First-principles data

Crystal & Symmetry & Method & HSE06 volume at room temperature including vibrational effects [Å³/atom] & HSE06 share of the thermal expansion from γ > 0 modes offset by γ < 0 modes at room temperature [%] \\
\hline
AlSiCN & P3m1 & first-order quasi-harmonic phonons in HSE06 (with r2SCAN's k-mesh correction) & 10.44 & 0.00 \\